PET-MAD-S 1.6+D3(BJ) (machine-learned potential) predicts that zinc-blende gallium phosphide in F-43m, no. 216 has a ΔHf of -0.52 eV atom⁻¹. In experiments on it, the formation enthalpy is -100.2 kJ/mol (zincblende, 298 K).

PBE gives TaNb2Sb in Ama2, no. 40 a ΔHf of -0.22 eV atom⁻¹.

r²SCAN predicts that InGaS3 in R3c, no. 161 has a ΔHf of -0.69 eV atom⁻¹.

PBE gives Sr2TiSnO6 in I4/m, no. 87 (remark: doubtful: it includes the strain energy of another functional's geometry) a ΔHf of -2.60 eV atom⁻¹.

WC gives tetragonal germanium arsenide (remark: doubtful: it includes the strain energy of another functional's geometry) a ΔHf of 0.02 eV atom⁻¹.

PBEsol predicts that IrCuGe2 in Pnnm has a ΔHf of -0.18 eV atom⁻¹.

r²SCAN gives ordered PbZr0.5Ti0.5O3 in I4mm, no. 107 (remark: doubtful: it includes the strain energy of another functional's geometry) a ΔHf of -2.68 eV atom⁻¹.

LDA gives Ta2Te in P4/nmm (remark: doubtful: it includes the strain energy of another functional's geometry) a ΔHf of -0.21 eV atom⁻¹.

PBE+D3(BJ) predicts that NbMoS4 in Cm, no. 8 has a ΔHf of -1.08 eV atom⁻¹.

PBE gives ScHfRu2 in P4/mmm, no. 123 a ΔHf of -0.68 eV atom⁻¹.

PBE+D3(BJ) predicts that ordered SnS1.5Se0.5 in Imm2, no. 44 (remark: doubtful: it includes the strain energy of another functional's geometry) has a ΔHf of -0.49 eV atom⁻¹.

revPBE predicts that YCoC2 in Amm2, no. 38 (remark: doubtful: it includes the strain energy of another functional's geometry) has a ΔHf of -0.41 eV atom⁻¹.

PBE+D3(BJ) gives HfSeTe in P3m1, no. 156 a ΔHf of -1.07 eV atom⁻¹.

LAK gives sodium orthotitanate in P-1, no. 2 (remark: doubtful: it includes the strain energy of another functional's geometry) a ΔHf of -2.40 eV atom⁻¹.

MACE-MPA-0 (machine-learned potential) predicts that Na4MnFeCl8 in P2/m, no. 10 has a ΔHf of -1.52 eV atom⁻¹.

PET-OMAD-S (machine-learned potential) predicts that ordered Ga0.6Al0.4As in Cm, no. 8 has a ΔHf of -0.36 eV atom⁻¹.

PBEsol predicts that CdSnSb2 in P3m1, no. 156 has a ΔHf of 0.06 eV atom⁻¹.

PBEsol predicts that L11 NiCu in R-3m has a ΔHf of 0.01 eV atom⁻¹.

PBEsol gives RuCoNiAl in F-43m, no. 216 a ΔHf of -0.15 eV atom⁻¹.

PBEsol gives half-Heusler MnPtSb a ΔHf of -0.30 eV atom⁻¹.

r²SCAN gives Y5Sc3In4N12 in I-4m2, no. 119 a ΔHf of -1.29 eV atom⁻¹.

LAK gives Nb3AsP2 in Imm2, no. 44 (remark: doubtful: it includes the strain energy of another functional's geometry) a ΔHf of -0.93 eV atom⁻¹.

SevenNet-l3i5 (machine-learned potential) predicts that Zr3CuAu3Pb2 in P-62m, no. 189 (remark: doubtful: it relaxed to a cell whose proportions differ from the given one's by over 8%) has a ΔHf of -0.20 eV atom⁻¹.

PBE gives monoclinic aluminum niobate in C2/m, no. 12 (remark: doubtful: it includes the strain energy of another functional's geometry) a ΔHf of -2.81 eV atom⁻¹.